Calculated properties

With r2SCAN+rVV10, we obtain for Na(BF4)2 in C2/m a formation energy from the elements of -2.78 eV/atom.